DFT results

compound & case & theory & remark & breaking C–C bond length in the transition state [Å] & magnitude of the imaginary vibrational wavenumber at the saddle point, slab kept rigid [cm-1] & total net Bader charge of the adsorbed species in the TS geometry [e] & ZPE difference between transition state and initial state [eV] \\
\hline
CH2CH* → CH2* + CH* on Rh(111) & - & rev-vdW-DF2 & - & 1.87 & 471 & -0.39 & -0.07 \\
CCHCHCCHC* → CCHCHC* + CHC* on Ru(0001) & - & rev-vdW-DF2 & - & 1.89 & 305 & -1.49 & -0.09 \\
CH2CCHC* → CH2C* + CHC* on Ir(111) & - & rev-vdW-DF2 & - & 2.09 & 462 & -0.63 & -0.11 \\
detachment of a C atom from a C6* chain to give CCCCC* + C* on Al3Ta(110) with Al termination & chain-C6: a chain of bare carbon atoms & rev-vdW-DF2 & - & 2.26 & 197 & -6.56 & -0.02 \\
decomposition of adsorbed CH2CCH to adsorbed CH2C and adsorbed CH on Al-terminated θ-CuAl2(001) & - & rev-vdW-DF2 & - & 2.25 & 383 & -2.74 & -0.10 \\
reaction chain-C6* → 2 CCC* on Ru/Si-terminated CsCl-type RuSi(110) & chain-C6: a chain of bare carbon atoms & rev-vdW-DF2 & - & 2.10 & 282 & -3.59 & -0.05 \\
dissociation of adsorbed CH2CH into adsorbed CH2 and CH on Si-terminated C49 TiSi2(021) (lattice parameters a < c < b) & - & rev-vdW-DF2 & the barrier may be too low, as DFT didn't follow the whole path & 2.25 & 185 & -2.07 & -0.12 \\
C6* chain formation from the C6* ring on silicon-terminated CoSi2(111) & chain-C6: a chain of bare carbon atoms, ring-C6: a ring of bare carbon atoms & rev-vdW-DF2 & - & 2.01 & 426 & -2.68 & -0.04 \\
CHC(C)NCHC* → CCHNCC* + CH* on Ni(111) & - & rev-vdW-DF2 & - & 1.94 & 437 & -1.20 & -0.06 \\
the reaction CHCHC* → CHC* + CH* on Si-terminated NiSi2(111) & - & rev-vdW-DF2 & a much lower path may exist & 2.31 & 342 & -3.20 & -0.12 \\
CH2CCH2* → CH2C* + CH2* on Cu(111) & - & rev-vdW-DF2 & - & 2.27 & 173 & -0.76 & -0.10 \\
C2H4* → 2 CH2* on Pt(111) & - & rev-vdW-DF2 & - & 1.92 & 589 & -0.06 & -0.10 \\
elementary step CHCHCHCHCHC* + * → CHCHCH* + CHCHC* on tetragonal MoSi2(112) with Si termination & - & rev-vdW-DF2 & - & 2.09 & 463 & -3.41 & -0.13 \\
the reaction CHCCH* → CHC* + CH* on Mo(110) & - & rev-vdW-DF2 & - & 1.96 & 386 & -1.89 & -0.05 \\
CCCC* → CCC* + C* on Al/Ir-terminated IrAl(110) & - & rev-vdW-DF2 & - & 2.11 & 378 & -2.03 & -0.07 \\
the reaction CCHCHCC* → CHCC* + CHC* on Al/Ni-terminated NiAl(110) & - & rev-vdW-DF2 & - & 2.14 & 310 & -2.80 & -0.12 \\
the reaction CH3C* → CH3* + C* on Si-terminated Mo3Si(110) & - & rev-vdW-DF2 & - & 2.10 & 483 & -1.47 & -0.07 \\
the reaction cyclo[C(C)CCHCHCH]* → CHCHCHC(C)C* on Ni/Si-terminated NiSi(111) & - & rev-vdW-DF2 & - & 2.22 & 338 & -3.17 & -0.10 \\
cyclo[CH(O)CHCHCHCH]* → CHCHCHCHCHO* on Co(0001) & - & rev-vdW-DF2 & - & 2.00 & 235 & -1.08 & -0.05 \\
the reaction CH3C(C)CH* → CH3CC* + CH* on Si-terminated TaSi2(10-12) & - & rev-vdW-DF2 & - & 2.16 & 301 & -3.01 & -0.09 \\
the reaction CH2CHC* → CH2* + CHC* on Si-terminated PtSi(011) (axes b < a < c) & - & rev-vdW-DF2 & - & 2.35 & 364 & -1.53 & -0.13 \\
the reaction CHC* → CH* + C* on N-terminated ε-TaN(10-11) & - & rev-vdW-DF2 & - & 2.33 & 392 & -1.77 & -0.06 \\
dissociation step *CCO → *CO + *C on the (110) facet of W & - & rev-vdW-DF2 & - & 1.76 & 393 & -1.34 & -0.04 \\
reaction CH3CH* → CH3* + CH* on Si-terminated IrSi(011) (axes b < a < c) & - & rev-vdW-DF2 & - & 1.99 & 529 & -0.51 & -0.11 \\